DFT results

N4 Ni1 W1 Zr1 in Cmcm, #63 / DFT (r2SCAN) / maximum local magnetic moment 1.40 μ_B / magnetisation μ_0M 0.00 T / energy of the lowest non-ferromagnetic order relative to the ferromagnetic state -60 meV per magnetic atom
Bi2 La1 Mn2 Sn1 in P4/nmm, #129 / r2SCAN+rVV10 / maximum local magnetic moment 4.17 μ_B / magnetisation μ_0M 0.00 T / Fermi-level spin polarization magnitude 0.00 % / energy of the lowest non-ferromagnetic order relative to the ferromagnetic state -125.1 meV per magnetic atom
O12 Sb1 Sc6 in R-3, #148 / DFT (r2SCAN) (remark: the magnetic order is undecided) / maximum local magnetic moment 0.11 μ_B / magnetisation μ_0M 0.05 T / Fermi-level spin polarization magnitude 93 % / energy of the lowest non-ferromagnetic order relative to the ferromagnetic state 3 meV per magnetic atom
Ca2RuO5 in P21/c / DFT (r2SCAN) / maximum local magnetic moment 0.88 μ_B / magnetisation μ_0M 0.00 T / energy of the lowest non-ferromagnetic order relative to the ferromagnetic state -8 meV per magnetic atom
Au1 Ga1 Mn6 Nb4 in P-3m1, #164 / DFT (r2SCAN) / maximum local magnetic moment 3.21 μ_B / magnetisation μ_0M 0.00 T / Fermi-level spin polarization magnitude 0.00 % / energy of the lowest non-ferromagnetic order relative to the ferromagnetic state -169 meV per magnetic atom
Cu1 Hg1 O2 in C2/m, #12 / r2SCAN+U+rVV10 / maximum local magnetic moment 0.65 μ_B / magnetisation μ_0M 0.00 T / energy of the lowest non-ferromagnetic order relative to the ferromagnetic state -11 meV per magnetic atom
Si2 Sm1 Tc2 in I4/mmm, #139 / DFT (r2SCAN) (remark: 4f moments left out; the magnetic order is undecided) / maximum local magnetic moment 0.34 μ_B / magnetisation μ_0M 0.11 T / Fermi-level spin polarization magnitude 8 % / energy of the lowest non-ferromagnetic order relative to the ferromagnetic state 3 meV per magnetic atom
Ba1 Ni3 Se4 in P2, #3 / DFT (r2SCAN) / maximum local magnetic moment 1.08 μ_B / magnetisation μ_0M 0.00 T / energy of the lowest non-ferromagnetic order relative to the ferromagnetic state -35 meV per magnetic atom
Ca2MnAl3 in C2 / DFT (r2SCAN) / maximum local magnetic moment 4.01 μ_B / magnetisation μ_0M 0.00 T / Fermi-level spin polarization magnitude 0.00 % / energy of the lowest non-ferromagnetic order relative to the ferromagnetic state -133 meV per magnetic atom
LiZr8CoPd8Pb8 in P-42m / DFT (r2SCAN) / maximum local magnetic moment 1.81 μ_B / magnetisation μ_0M 0.00 T / Fermi-level spin polarization magnitude 0.00 % / energy of the lowest non-ferromagnetic order relative to the ferromagnetic state -7.3 meV per magnetic atom
Ir1 O6 Sc2 Sr1 in Pc, #7 / DFT (r2SCAN) (remark: the magnetic order is undecided) / maximum local magnetic moment 0.50 μ_B / magnetisation μ_0M 0.10 T / Fermi-level spin polarization magnitude 91 % / energy of the lowest non-ferromagnetic order relative to the ferromagnetic state 0.0 meV per magnetic atom
O1 Ru1 Ti2 in P2₁/m, #11 / DFT (r2SCAN) / maximum local magnetic moment 0.20 μ_B / magnetisation μ_0M 0.00 T / Fermi-level spin polarization magnitude 0.00 %
Mg3BeFe8O16 in P63mc / DFT (r2SCAN) / maximum local magnetic moment 3.88 μ_B / magnetisation μ_0M 0.81 T / energy of the lowest non-ferromagnetic order relative to the ferromagnetic state -206 meV per magnetic atom
Al3 Mn1 in I4/mmm, #139 / DFT (r2SCAN) / maximum local magnetic moment 2.91 μ_B / magnetisation μ_0M 0.00 T / Fermi-level spin polarization magnitude 0.00 % / energy of the lowest non-ferromagnetic order relative to the ferromagnetic state -40.9 meV per magnetic atom
Ga3 O6 Ti1 in P-1, #2 / r2SCAN+U+rVV10 / maximum local magnetic moment 0.69 μ_B / magnetisation μ_0M 0.00 T / energy of the lowest non-ferromagnetic order relative to the ferromagnetic state -4 meV per magnetic atom
Cu5 Fe1 O13 Rh6 in P-6m2, #187 / r2SCAN+U (remark: the magnetic order is undecided) / maximum local magnetic moment 3.62 μ_B / magnetisation μ_0M 0.00 T
Cr1 Fe1 O8 V2 in P1, #1 / r2SCAN+U (remark: the magnetic order is undecided) / maximum local magnetic moment 3.77 μ_B / magnetisation μ_0M 0.00 T
Cu2IrO4 in Fd-3m / DFT (r2SCAN) / maximum local magnetic moment 0.33 μ_B / magnetisation μ_0M 0.12 T / Fermi-level spin polarization magnitude 53 % / energy of the lowest non-ferromagnetic order relative to the ferromagnetic state 10 meV per magnetic atom
Co1 Hf1 N3 Y1 in Pmmn, #59 / DFT (r2SCAN) / maximum local magnetic moment 1.88 μ_B / magnetisation μ_0M 0.00 T / energy of the lowest non-ferromagnetic order relative to the ferromagnetic state -53 meV per magnetic atom
Be2 Ga1 Mn1 Ni4 in P4/mmm, #123 / DFT (r2SCAN) / maximum local magnetic moment 3.59 μ_B / energy of the lowest non-ferromagnetic order relative to the ferromagnetic state -247 meV per magnetic atom
Co1 Mg1 N1 in P4₂/mmc, #131 / DFT-PBEsol (remark: the magnetic order is undecided) / maximum local magnetic moment 0.25 μ_B / magnetisation μ_0M 0.00 T / Fermi-level spin polarization magnitude 0.00 % / energy of the lowest non-ferromagnetic order relative to the ferromagnetic state -1 meV per magnetic atom
Co1 Cu1 Na1 Se2 in P3m1, #156 / DFT (r2SCAN) / maximum local magnetic moment 2.24 μ_B / magnetisation μ_0M 0.00 T / energy of the lowest non-ferromagnetic order relative to the ferromagnetic state -70 meV per magnetic atom
Cu1 Fe1 O6 Ru2 in C2/m, #12 / r2SCAN+U (remark: the magnetic order is undecided) / maximum local magnetic moment 3.97 μ_B / magnetisation μ_0M 0.00 T / Fermi-level spin polarization magnitude 0.00 % / energy of the lowest non-ferromagnetic order relative to the ferromagnetic state -4 meV per magnetic atom
Ag3 Cl6 Ru1 in P-31c, #163 / r2SCAN+rVV10 / maximum local magnetic moment 0.69 μ_B / magnetisation μ_0M 0.00 T / energy of the lowest non-ferromagnetic order relative to the ferromagnetic state -2 meV per magnetic atom
Cr1 Hf3 N5 in Cm, #8 / DFT (r2SCAN) / maximum local magnetic moment 2.33 μ_B / magnetisation μ_0M 0.00 T / energy of the lowest non-ferromagnetic order relative to the ferromagnetic state -41 meV per magnetic atom
Si3 Y7 in P6₃mc, #186 / DFT (r2SCAN) (remark: the magnetic order is undecided) / maximum local magnetic moment 0.20 μ_B / magnetisation μ_0M 0.10 T / Fermi-level spin polarization magnitude 4 % / energy of the lowest non-ferromagnetic order relative to the ferromagnetic state 2.6 meV per magnetic atom
Se5 Si1 V2 in R-3m, #166 / r2SCAN+rVV10 (remark: the magnetic order is undecided) / maximum local magnetic moment 1.86 μ_B / magnetisation μ_0M 0.28 T / Fermi-level spin polarization magnitude 97 % / energy of the lowest non-ferromagnetic order relative to the ferromagnetic state 0.0 meV per magnetic atom
Ni1 O4 Sr2 in I4/mmm, #139 / DFT (r2SCAN) (remark: the magnetic order is undecided) / maximum local magnetic moment 0.52 μ_B / magnetisation μ_0M 0.08 T / Fermi-level spin polarization magnitude 76 % / energy of the lowest non-ferromagnetic order relative to the ferromagnetic state 1 meV per magnetic atom
O7 S1 Sr1 Ta1 in P-1, #2 / DFT (r2SCAN) / maximum local magnetic moment 0.56 μ_B / magnetisation μ_0M 0.00 T / energy of the lowest non-ferromagnetic order relative to the ferromagnetic state -6 meV per magnetic atom
Ir3 O20 Ru2 Si2 Ti3 in Cmm2, #35 / r2SCAN+U (remark: the magnetic order is undecided) / maximum local magnetic moment 0.38 μ_B / magnetisation μ_0M 0.05 T / Fermi-level spin polarization magnitude 29 %
HgMnTe in P4/nmm / r2SCAN+rVV10 / maximum local magnetic moment 4.15 μ_B / magnetisation μ_0M 0.00 T / energy of the lowest non-ferromagnetic order relative to the ferromagnetic state -370 meV per magnetic atom
Al4 Co8 Fe3 Zr1 in P4/mmm, #123 / DFT (r2SCAN) / maximum local magnetic moment 2.97 μ_B / magnetisation μ_0M 0.98 T / Fermi-level spin polarization magnitude 91 % / energy of the lowest non-ferromagnetic order relative to the ferromagnetic state 5 meV per magnetic atom